Simulation summary

According to r²SCAN on HSE06 geometries, N incorporated on the O sublattice in Mg1 O1 (charge 0, spin 1/2, about D3d symmetry, nucleus: O with 6 Mg at 2.08 to 2.11 Å, 3.01 Å from the atom with the most spin, mean of 6 alike) has an e²qQ/h for ¹⁷O of 0.39 MHz and a Voronoi spin population of the atom of -0.002 electrons. At the r²SCAN on HSE06 geometries level, a pair made of a missing Zn atom and In incorporated on the Zn sublattice in O1 Zn1 (charge 0, spin 1/2, about C1 symmetry, nucleus: O with 4 Zn at 1.96 to 1.98 Å, 3.0 Å from the atom with the most spin) shows an e²qQ/h for ¹⁷O of -0.61 MHz and a Voronoi spin population of the atom of 0.042 electrons.